Simulation summary

compound	symmetry	system	functional	remark	result
isolated neutral Ta–Tl diatomic system	-	zero of energy at infinitely separated atoms, lowest electronic state obtained	scalar-relativistic ωB97M-V	not checked against measurements	interaction energy ΔE$_{int}$ at 1 Å 333.3 eV; interaction energy ΔE$_{int}$ at 1.1 Å 212.5 eV
freestanding (101)-oriented ZrO$_{2}$ thin film 8 cation layers thick, cut from the ferroelectric orthorhombic Pca2_1 phase	-	polar axis c, with 1 × (3 O replaced by 2 N) on each face per 37 Å² cell, faces named by its polarization as cut	r2SCAN+rVV10	not checked against measurements; the film left that phase as it relaxed, and what it became depends on the search	effective coordination number in cation layer 1, counted from the positively polarized surface 4.9; effective coordination number in cation layer 2, counted from the positively polarized surface 6.1; effective coordination number in cation layer 3, counted from the positively polarized surface 6.8; effective coordination number in cation layer 4, counted from the positively polarized surface 6.5; effective coordination number in cation layer 5, counted from the positively polarized surface 6.5; effective coordination number in cation layer 6, counted from the positively polarized surface 6.6
B4C	Cm	interstitial Mo, in the growth that favours it most, with chemical potentials relative to the elements of -1.03 eV for Mo	r2SCAN with HSE06 band edges	a lower state may be missing; not checked against measurements	formation energy at the VBM for charge state +1 6.53 eV; formation energy at the VBM for charge state 0 8.09 eV; formation energy at the VBM for charge state -1 10.82 eV; formation energy at the VBM for charge state -2 13.96 eV; formation energy at the VBM for charge state -3 17.88 eV; formation energy with the Fermi level at midgap 8.09 eV
amorphous oxide with a metal composition of In:Ga:Zn = 2:1:3	-	In atom (bonded to 5 O; 2.66 Å from the defect) at interstitial H (charge -1; as a hydroxyl; nearest metals Zn at 2.5 Å, Zn at 2.5 Å, Zn at 2.6 Å, In at 2.7 Å and In at 2.7 Å)	r2SCAN	not checked against measurements; a learned potential made the glass; metals trap two of the electrons, and in HSE06 such forms are almost never as stable as charge +1; includes a lasting rearrangement of the glass; without the cell's charged background, about 0.2 eV higher per unit of positive charge; with the core hole its sign may differ	initial-state contribution to the In 1s binding energy shift from the average over In atoms in the defect-free film -0.01 eV; In 1s BE shift (initial state only, same atom, defective minus pristine) 0.07 eV
Nb4B3C2	Cmcm	r2SCAN structure, axes c < a < b	PBEsol	-	ballistic conductance per unit area across the (111) plane 0.412 ×10¹⁵ S/m²
the reaction Si2* → 2 Si* on Al/Ir-terminated IrAl(110)	-	-	harmonic transition-state theory on rev-vdW-DF2	this method missed its lab check on barriers; the saddle is mainly another motion than the bond's breaking	log₁₀ of the forward rate constant k$_{f}$ (s⁻¹) at 200 °C 12.0; log₁₀ of the forward rate constant k$_{f}$ (s⁻¹) at 300 °C 12.1; log₁₀ of the forward rate constant k$_{f}$ (s⁻¹) at 400 °C 12.2; base-10 logarithm of the per-site reverse rate constant in s⁻¹ at 300 °C and unit coverages 5.5
SiC	P63mc	recoiling C atom, 4H polytype, on one of the polytype's inequivalent sites, bonded to 4 Si, 192-atom cell at 0 K, kicked about 3° off the line of one of its bonds, towards that neighbour, 3° from pointing at a bonded neighbour, 68° from the c axis, on a line that passes 0.1 Å from the Si atom 1.9 Å ahead, one trajectory after a recoil of 42.8 eV	RPBE on r2SCAN geometries	not checked against measurements	E$_{stored}$ (relaxed defect configuration) 15.27 eV
monoclinic HfO2	P21/c	Ba on Hf's site next to C on O's site, charge +2, at a 3-fold site of O, C1 symmetry, atom: the defect's C, with 2 O and 2 Hf as neighbours	r2SCAN	the structure may be metastable in r2SCAN	single-atom spring constant k$_{max}$ along the stiffest direction with all other atoms clamped 52.6 eV/Å²; self-force constant along the middle principal axis with the rest of the lattice frozen 43.5 eV/Å²; on-site force constant along the softest direction (all other atoms fixed) 13.0 eV/Å²
CH$_{2}$CHCH$_{2}$O* dissociation to CH$_{2}$CHCH$_{2}$* + O* at the (111) surface of rhodium	-	-	harmonic transition-state theory on optB88-vdW//rev-vdW-DF2	the same calculation in rev-vdW-DF2 missed its lab check on barriers	log₁₀ of the forward rate constant k$_{f}$ (s⁻¹) at 200 °C 6.7; log₁₀ of the forward rate constant k$_{f}$ (s⁻¹) at 300 °C 7.9; log₁₀ of the forward rate constant k$_{f}$ (s⁻¹) at 400 °C 8.8; base-10 logarithm of the per-site reverse rate constant in s⁻¹ at 300 °C and unit coverages 0.8
clean (110)-oriented RuAl surface	-	surface Al atom (bonded to 6 Ru and 3 Al, and to C of the adsorbate; level with the adsorbate-free surface's top heavy atom) beside reacted CF (split into C (on Al and Ru) and F (on Al and Ru)), adsorbate coverage of 1.00 per nm²	RPBE ΔSCF on r2SCAN+rVV10 geometries	its lab check passed, but had no case like this; other products may be lower	Al 2p3/2 BE shift from the substrate signal 0.51 eV
fcc Au grain boundary (Σ21, symmetric tilt, plane (541), rotation axis [$\bar{1}$11])	-	-	PBEsol	the same calculation in r2SCAN missed its lab check; may depend on the cell's size	GBE (grain boundary energy) 0.492 J/m2
gas-phase protolysis Pt(MeCp)(CH3)3 + CH3OH → Pt(CH3O)(CH3)3 + MeCpH	-	MeCpH: 1-methylcyclopentadiene	transition-state theory with Eckart tunneling on r2SCAN-D4//ωB97X-D3(BJ)	the same calculation in ωB97M-V missed its lab check on rates	log10 k at 100 °C (high-pressure limit, k in cm³ molecule⁻¹ s⁻¹) -26.0; log10 k at 200 °C (high-pressure limit, k in cm³ molecule⁻¹ s⁻¹) -22.3; log10 k at 300 °C (high-pressure limit, k in cm³ molecule⁻¹ s⁻¹) -20.5; log10 k at 400 °C (high-pressure limit, k in cm³ molecule⁻¹ s⁻¹) -19.6
Cl substituting for Al at the coincidence interface of Al3Sc(111) with two sheets of graphene	-	1 solute per 0.87 nm², 3:16 surface-cell coincidence, twist 30°, graphene strain 1.8% and 1.8%	r2SCAN+rVV10	not checked against measurements; an idealized interface, with no sites tried inside the graphene; the solute relaxes over 1 Å off that site	energy change on moving the solute from a substitutional site in bulk Al$_{3}$Sc to the most stable segregation site -2.59 eV
near-interface regular Al–O bond, a-Al$_{2}$O$_{3}$ on a-SiO$_{2}$	-	0.6 Å into the amorphous Al2O3 from interface 1, total charge 0, reaction: Al-O + H2O → Al-OH + H-O	HISS	one path at one site in one model; the bonds that change differ from those named; an end point may not be fully relaxed; the path dips below its end; not checked against measurements	formation energy of the final state from the neutral site and gas-phase H$_{2}$O -0.18 eV
gas-phase Ti–Cl bond cleavage in TiCl⁻ yielding Ti⁻ + Cl	-	-	ωB97M-V//ωB97X-D3(BJ)	not checked against measurements	ΔE of dissociation at 0 K 5.44 eV
interstitial N at the coincidence interface of B20 CoSi(001) with Ti-terminated TiN(111)	-	one solute atom per 1.15 nm², matched at 6:15 surface cells, rotated by 0°, TiN strained by 1.5% and -2.4%	r2SCAN	not checked against measurements; an idealized interface, with no sites tried inside the TiN; the host has moments that may be an artifact; the interface was relaxed in a higher electronic state; the conductor would break within itself first	ΔE$_{FS}$ of an interstitial solute, bulk CoSi site to TiN fracture surface (negative if bound) -5.54 eV
gas-phase dissociative electron attachment e⁻ + InMe(SMe) → InMe⁻ + SMe	-	-	CCSD(T)//ωB97X-D3(BJ)	not checked against measurements	0 K thermochemical limit for the reaction 1.36 eV
2H-AlN	-	V$_\text{N}$-V$_\text{Al}$ pair, charge +1, spin 1/2, about C1 symmetry, nucleus: N with 3 Al at 1.79 to 1.82 Å, 3.4 Å from the atom with the most spin	r2SCAN on HSE06 geometries	-	atomic spin population (Voronoi partitioning) 0.076 electrons
an adlayer of atomic O on Si/Ti-terminated C54-TiSi2(131) (axes a < b < c)	-	1.11 nm² cell	r2SCAN+rVV10//rev-vdW-DF2	not checked against measurements	integral formation energy per adsorbate at 0.9 nm⁻², referred to gaseous O$_{2}$ -4.47 eV; integral formation energy per adsorbate at 2.7 nm⁻², referred to gaseous O$_{2}$ -4.41 eV; integral formation energy per adsorbate at 5.4 nm⁻², referred to gaseous O$_{2}$ -4.22 eV
magnesium- and silicon-codoped wurtzite AlN, with 12.5% and 12.5% of cation sites occupied, respectively	-	fully relaxed, single Al$_{36}$Mg$_{6}$Si$_{6}$N$_{48}$ SQS	r2SCAN+rVV10	this method missed its lab check	electromechanical coupling coefficient k_t² 7.0 %
cluster of 5 Ir atoms on the bare (0001) surface of α-Al$_{2}$O$_{3}$	-	most stable configuration found, no reaction with the surface	rev-vdW-DF2	the same calculation in r2SCAN+rVV10 missed its lab check	energy gain per atom on clustering of isolated adatoms (positive if clustering is favourable) 2.65 eV; detachment energy of one atom to an isolated adatom 3.24 eV; energy per metal atom referenced to the bulk phase of the metal 2.72 eV; per-atom atomization energy of the supported cluster, to free atoms and the bare surface 4.99 eV; fragmentation energy into adsorbed clusters of 3 and 2 atoms 3.61 eV
C$_{6}$H$_{6}$ adlayer on the Ru(10$\bar{1}$5) surface	-	surface cell area 1.69 nm²	RPBE//rev-vdW-DF2	not checked against measurements	average adsorption energy per adsorbate at a coverage of 0.6 nm⁻² (negative if bound) -0.94 eV; average adsorption energy per adsorbate at a coverage of 1.2 nm⁻² (negative if bound) -0.91 eV; average adsorption energy per adsorbate at a coverage of 1.8 nm⁻² (negative if bound) -0.80 eV; average adsorption energy per adsorbate at a coverage of 2.4 nm⁻² (negative if bound) -0.67 eV
W(110) (clean surface)	-	Mo atom (in F4Mo; bonded to 4 F, and to W of the surface) of reacted MoF6 (split into F4Mo (on W) and 2 × F (on W)), adsorbate coverage of 0.88 per nm²	RPBE ΔSCF on r2SCAN+rVV10 geometries	its lab check passed, but had no case like this; its calibration, in a metal, may not carry over; other products may be lower; less sure for a transition metal in a compound	molybdenum 3d5/2 electron binding energy below the Fermi level after calibration against a single experimental peak 228.77 eV
amorphous SiO2 with 4.1 OH per nm²	-	bis(acetylacetonato)dicarbonylruthenium adsorbed on a full inhibitor layer of bis(dimethylamino)dimethylsilane (bound by SiMe2(NMe2)2 + H* → SiC4H12N* + C2H7N; 2.1 per nm²), less one molecule per cell,, 1.45 nm² cell, gas at 10 Pa	transition-state theory on optB88-vdW//r2SCAN+rVV10	not checked against measurements; one patch of a glass that a learned potential made; the reference layer relaxed to a lower form; the slab has a lower form; with estimated vibrations	lg θ$_{eq}$ for molecular adsorption at 250 °C, with no reactions considered -1.0